DFT results

crystal, system, theory, remark, energy relative to AbA BcB stacking at -2 V/nm [meV per unit cell], energy relative to AbA BcB stacking at -1 V/nm [meV per unit cell], energy relative to AbA BcB stacking at -0.4 V/nm [meV per unit cell], energy relative to AbA BcB stacking at 0 V/nm [meV per unit cell], energy relative to AbA BcB stacking at 0.4 V/nm [meV per unit cell], energy relative to AbA BcB stacking at 1 V/nm [meV per unit cell]
parallel bilayer of MoSe2 on WSe2 midway between AbA BcB and AbA CaC stacking, "first letter is the lowest site, anion sites in capitals, strained into a common cell, applied E⊥ = D/ε_0, positive toward the top layer, atoms fixed", DFT-LDA, not checked against measurements, 21.05, 20.70, 20.48, 20.34, 20.18, 19.95
parallel bilayer of H-MoTe2 midway between AbA BcB and AbA CaC stacking, "stacking listed bottom to top, anions in uppercase, under an out-of-plane electric field D/ε0, positive pointing up, fixed atomic positions", r2SCAN+rVV10, not checked against measurements, 18.99, 18.70, 18.52, 18.40, 18.27, 18.08